Simulation summary

## cubic BAs, point defect Hf_{B}, q = +1, Hf displaced from the lattice site after relaxation
HSE06 (partly with r²SCAN force constants) + T-matrix results
remark: not checked against measurements; from a small supercell, whose images affect the defect strongly
lowest resonant phonon-scattering frequency (sharp or broad, from the scattering phase shifts): 2.3 THz

## zinc-blende GaAs in F4̄3m, no. 216, point defect Y_{Ga}, neutral charge state
HSE06 (partly with r²SCAN force constants) + T-matrix results
remark: not checked against measurements; from a small supercell, whose images affect the defect strongly
lowest resonant phonon-scattering frequency (sharp or broad, from the scattering phase shifts): 1.5 THz

## rhombohedral GaInZnO₄ in R3m, no. 160, point defect B_{Ga}, ordered structure, charge state +2, off-center B
HSE06 (partly with r²SCAN force constants) + T-matrix results
remark: not checked against measurements; the defect's scattering is probably a little low; a charged defect's resonance can depend on the cell's size; the real, disordered material conducts heat much less well
lowest resonant phonon-scattering frequency (sharp or broad, from the scattering phase shifts): 2.5 THz

## alpha-BeO, point defect B_{Be}, net charge +1 e
PBEsol (partly with r²SCAN force constants) + T-matrix results
remark: not checked against measurements; the defect's scattering is probably a little low; a charged defect's resonance can depend on the cell's size
lowest resonant phonon-scattering frequency (sharp or broad, from the scattering phase shifts): 17 THz

## alpha-Ga₂O₃ in R3̄c, no. 167, point defect Fᵢ, net charge -1 e
r²SCAN + T-matrix results
remark: not checked against measurements; the defect's scattering is probably a little low; a charged defect's resonance can depend on the cell's size
lowest resonant phonon-scattering frequency (sharp or broad, from the scattering phase shifts): 4.1 THz

## 4H-SiC in P63mc, Ba on Si's site, 4H polytype, quasi-cubic (k) Si site, charge -2
PBEsol (partly with r²SCAN force constants) + T-matrix results
remark: not checked against measurements; the defect's scattering is probably a little low; a charged defect's resonance can depend on the cell's size; from a small supercell, whose images affect the defect strongly
lowest resonant phonon-scattering frequency (sharp or broad, from the scattering phase shifts): 2.8 THz

## cubic InP in F4̄3m, no. 216, point defect Cr_{In}, neutral charge state, spin magnetic moment 3 μB
PBEsol (partly with r²SCAN force constants) + T-matrix results
remark: not checked against measurements; leaves out scattering by the defect's spin or reorientation; rough, as its electronic state depends on the k-points; sensitive to a small gap between the defect's levels
lowest resonant phonon-scattering frequency (sharp or broad, from the scattering phase shifts): 0.84 THz

## zinc-blende AlP in F-43m, interstitial Mg, charge +2
r²SCAN + T-matrix results
remark: not checked against measurements; the defect's scattering is probably a little low; a charged defect's resonance can depend on the cell's size
lowest resonant phonon-scattering frequency (sharp or broad, from the scattering phase shifts): 6.4 THz